Computed values

Crystal & System & Functional & Remark & Result \\
\hline
ferroelectric orthorhombic HfO₂ & nitrogen incorporated on the oxygen sublattice next to silicon incorporated on the hafnium sublattice, net charge -1, oxygen site of coordination number 4, defect symmetry C1 & RPBE at r²SCAN's lattice & the structure may be metastable in r2SCAN & average Si–O bond length over 3 bonds to the defect Si 1.707 Å; bond length r(N–Si) in the defect centre 1.779 Å \\
alpha-Al₂O₃ & silicon incorporated on the aluminum sublattice next to an aluminum vacancy, defect charge +1, C3 point symmetry & HSE06 at r²SCAN's lattice & the ground state's spin is unsure & average Si–O bond length over 3 bonds to the defect Si 1.762 Å \\
baddeleyite (ZrO₂) & hafnium incorporated on the zirconium sublattice next to silicon incorporated on the zirconium sublattice, defect charge 0, C1 point symmetry & PBEsol at r²SCAN's lattice & the structure may be metastable in r2SCAN & average Si–O bond length over 3 bonds to the defect Si 1.670 Å \\